rutile MgF2 (P42/mnm), (110) surface
functional: r2SCAN meta-GGA
ionisation energy: 9.29 eV